Simulation summary

Crystal; Space group; measured; Functional; Remark; Heat of formation [eV per atom]
Lu₃GaSiGe₃O₁₄; C2/m, No. 12; -; r²SCAN; -; -2.71
Cu₂CdGeSe₂Te₂; Fmm2, No. 42; -; TM; doubtful: it includes the strain energy of another functional's geometry; -0.15
WMo₂; Fd3̄m, No. 227; -; r²SCAN+rVV10; -; 0.45
Ru2Si; Fm-3m; -; LDA; -; -0.05
ZrTiZn10; C2/m; -; LDA; doubtful: it includes the strain energy of another functional's geometry; -0.14
PbSn₅Te₆; C2/m, No. 12; -; TPSS; doubtful: it includes the strain energy of another functional's geometry; -0.33
InBSb2; R3m; -; MS-PBEl; -; 0.34
LaAgZnAs₂; P3m1, No. 156; -; SOGGA; -; -0.66
NbIr₅; Cmmm, No. 65; -; PBEsol; -; -0.38
Mg₃SSe₂; P3m1, No. 156; -; LDA; -; -1.33
ordered LiGe₀.₅Si₀.₅S₂; Fmm2, No. 42; -; SOGGA; doubtful: it includes the strain energy of another functional's geometry; -0.81
Si₃As₄; P4̄3m, No. 215; -; PET-OMAD-S (machine-learned potential); -; -0.02
HfMo₂NbN₄; Pmm2, No. 25; -; OFR2; doubtful: it includes the strain energy of another functional's geometry; -1.09
Mg₂Pb₃S₅; R3̄m, No. 166; -; rev-vdW-DF2; -; -0.98
Sc₂C; Fd3̄m, No. 227; -; MS-PBEl; -; -0.52
ordered CsLiCdTe₀.₅Se₁.₅; C2, No. 5; -; PET-OMat-S (machine-learned potential); -; -1.03
Ba₂CuAgO₈; P1, No. 1; -; PBEsol; doubtful: it relaxed to a cell whose proportions differ from the given one's by over 8%; -1.12
Au3Cu2In; P-6m2; -; PET-OMat-S (machine-learned potential); -; 0.07
K₃P; P6₃/mmc, No. 194; -; HSE06; -; -0.23
TiRhAl; P63/mmc; -; LDA; doubtful: it includes the strain energy of another functional's geometry; -0.80
Ti3Ga; Pm-3n; -; r²SCAN; -; -0.34
SnCd₄Se₂Te₃; R3m, No. 160; -; LDA; doubtful: it includes the strain energy of another functional's geometry; -0.35
ordered Cd₀.₂Hg₀.₄Zn₀.₄Se; I4̄m2, No. 119; -; rVV10; -; -0.42
BaZrPb₂O₆; P4mm, No. 99; -; HSE06; -; -2.08
ordered Mg₀.₇₅Hg₀.₂₅O; Cmmm, No. 65; -; PBEsol; -; -2.03
CaAu2GeS4; I222; -; HSE06; -; -0.74
BiGaSb₂S₆; R3m, No. 160; -; LDA; -; -0.55
TaTiCN; Imm2, No. 44; -; PBEsol; -; -0.80
chalcopyrite CuGaTe₂; I4̄2d, No. 122; formation enthalpy -168.2 kJ/mol; r²SCAN; -; -0.35
ordered In₁.₅Al₀.₅PN; Pmm2, No. 25; -; r²SCAN+SOC; doubtful: it includes the strain energy of another functional's geometry; -0.27
AgGaC4P2N2; Cmm2; -; PET-OMAD-S (machine-learned potential); -; 0.83
V₆WGe; Pm3̄, No. 200; -; HSE06; -; -0.22